Simulation summary

At the Stillinger-Weber (force field) level, rhombohedral Cd7Se2Te5 (R3m, No. 160) shows a lowest q = 0 optical phonon frequency ν_opt (minus sign if imaginary) of 23.58 cm⁻¹.

According to MACE-MPA-0+D3(BJ) (machine-learned potential), orthorhombic Mo3WS8 (Pmm2, No. 25) has a lowest q = 0 optical phonon frequency ν_opt (minus sign if imaginary) of 22.52 cm⁻¹.

At the PET-OMAD-S (machine-learned potential) level, wakefieldite (yttrium orthovanadate) shows a lowest q = 0 optical phonon frequency ν_opt (minus sign if imaginary) of 106.6 cm⁻¹.

According to DFT (LDA), CuAu-type InGaAs2 (at 1.5 GPa) has a lowest q = 0 optical phonon frequency ν_opt (minus sign if imaginary) of 52.24 cm⁻¹.

According to DFT-r2SCAN, tetragonal ReAuO4 (I4_1/a, No. 88) (remark: doubtful: it relaxed to a cell whose proportions differ from the given one's by over 8%) has a lowest q = 0 optical phonon frequency ν_opt (minus sign if imaginary) of 32.45 cm⁻¹.

According to PBEsol+D4, rock-salt calcium oxide ((001) biaxial strain, ε = +3%) has a lowest q = 0 optical phonon frequency ν_opt (minus sign if imaginary) of 205.8 cm⁻¹ and a relative permittivity εr (electronic contribution, averaged over directions) of 3.840. As measured, unstrained CaO (Fm-3m) has an electronic permittivity of 3.28 (square of refractive index, labelled sodium D line).

According to DFT (LDA), a two-dimensional (2D) nanosheet of TlBr (thallium bromide) has a lowest q = 0 optical phonon frequency ν_opt (minus sign if imaginary) of 22.98 cm⁻¹.

At the DFT-PBEsol level, rhombohedral LiBiO3 (lithium bismuthate) (R-3c, No. 167) shows a lowest q = 0 optical phonon frequency ν_opt (minus sign if imaginary) of -168.8 cm⁻¹.